First-principles data

H-terminated Si(111) (one H per surface Si) after addition of 3.5 HF per nm², recoil ejection of SiH2F from the surface, single 4.737 eV recoil event, entire SiH2F fragment knocked perpendicularly away from the surface, initially held by 1 Si–Si bond with its Si atom 0.64 Å lower than the highest atom, lateral cell area 1.15 nm², 0 K
functional: r²SCAN molecular dynamics
normal kinetic energy of SiH2F at 13.3 fs: 3.96 eV
normal kinetic energy of SiH2F at 26.8 fs: 2.94 eV
normal kinetic energy of SiH2F at 41.8 fs: 2.04 eV
normal kinetic energy of SiH2F at 61.3 fs: 1.18 eV
normal kinetic energy of SiH2F at 91.3 fs: 0.45 eV
normal kinetic energy of SiH2F at 139.3 fs: 0.20 eV